Calculated properties

compound	symmetry	case	expt.	theory	remark	surface energy per unit area [J/m2]
Sc2AlN3	No. 164	(10-10)-oriented surface, film thickness 13.4 Å	-	DFT (LDA)	doubtful: it includes the strain energy of another functional's geometry	3.35
PdNiSi2	No. 26	(010)-oriented surface, film thickness 11.7 Å	-	DFT-PBE	doubtful: it includes the strain energy of another functional's geometry	1.74
TaNbN2	P-3m1	(10-10) surface, 10.0 Å film	-	WC	doubtful: it includes the strain energy of another functional's geometry	2.45
ordered Cd0.2Zn0.8S0.2Se0.8	No. 44	(100)-oriented surface, film thickness 8.2 Å	-	DFT-PBE	-	0.31
orthorhombic PtSi	-	(010)-oriented surface, film thickness 9.0 Å	-	PET-OMAD-S (machine-learned potential)	-	1.69
Na3Ag2Cl5	R-3m	(11-20) surface, 4.0 Å film	-	PET-MAD-S 1.6 (machine-learned potential)	-	0.25
WMo2Si6	No. 21	(001)-oriented surface, film thickness 6.6 Å	-	r2SCAN+rVV10+SOC	doubtful: it includes the strain energy of another functional's geometry	2.35
eta2-AlCu	-	(100)-oriented surface, film thickness 8.9 Å	-	SevenNet-0 (machine-learned potential)	-	1.07
rutile GeO2	No. 136	(001)-oriented surface, film thickness 7.3 Å	-	rigid-ion Morse (force field)	-	2.65
Ga3P2As	P3m1	(11-20) surface, 3.9 Å film	-	DFT-PBEsol	-	0.64
FePd3	Pmmm	(110) surface, 6.7 Å film	-	DFT-PBE	-	1.43
Ga4GeS8	No. 12	(110)-oriented surface, film thickness 3.5 Å	-	PBE+D3(BJ)	doubtful: it includes the strain energy of another functional's geometry	0.39
PdNiGe	No. 129	(100)-oriented surface, film thickness 9.0 Å	-	PET-OMat-S (machine-learned potential)	-	1.44
bcc Fe	-	(111)-oriented surface, film thickness 4.9 Å	Fe (Im-3m): mean surface energy = 1.95 J/m² (in ultra high vacuum or helium)	MEAM (force field)	-	2.54
InGa2Sb3	No. 119	(100)-oriented surface, film thickness 4.4 Å	-	DFT-PBEsol	-	0.43
β-LiPb	-	(110)-oriented surface, film thickness 7.4 Å	-	PBE+D3	doubtful: it includes the strain energy of another functional's geometry	0.64
AuGaTe2	P3m1	(11-20) surface, 8.8 Å film	-	PBE+D3(BJ)	doubtful: it includes the strain energy of another functional's geometry	0.19
TiMoN	I41md	(110) surface, 4.4 Å film	-	DFT-PBEsol	-	3.00
HfVO4	Cmmm	(010) surface, 13.2 Å film	-	r2SCAN+D3(BJ)	doubtful: it includes the strain energy of another functional's geometry	1.05
Sc2TiSiO7	No. 8	(010)-oriented surface, film thickness 13.1 Å	-	DFT-PBE	-	1.16
ZrNiSi2	No. 31	(100)-oriented surface, film thickness 9.7 Å	-	DFT-PBEsol	doubtful: it includes the strain energy of another functional's geometry	1.61
Li2PdGa	F-43m	(110) surface, 10.6 Å film	-	DFT-PBEsol	-	1.02
ordered Sn0.5Ge0.5O2	No. 113	(100)-oriented surface, film thickness 4.6 Å	-	DFT-PBEsol	-	1.09
TaNb2C3	Immm	(001) surface, 19.0 Å film	-	DFT-PBE	-	3.03